{"formula": "CrB-type NbB", "sg": "Cmcm", "case": "(110) surface, ending in Nb over B", "xc": "r2SCAN", "surface energy [J/m^2]": 4.3}
{"formula": "GaAs", "case": "platinum substitutional on gallium (Pt_Ga)", "xc": "r2SCAN with HSE06 band edges", "remark": "further charges may be stable", "no. of unpaired e⁻ (charge +1)": 0.00, "no. of unpaired e⁻ (charge 0)": 1, "no. of unpaired e⁻ (charge -2)": 1}
{"formula": "TaHSeS", "sg": "R3m", "xc": "r2SCAN+rVV10", "theoretical monolayer bandgap E_g [eV]": 2.76, "theoretical lowest single-layer direct bandgap [eV]": 3.07}
{"formula": "Ti2B3 (001)", "sg": "No. 63", "case": "Ti2B3-terminated, with Ti2B3 beneath", "xc": "r2SCAN", "E_vac − E_F [eV]": 4.2}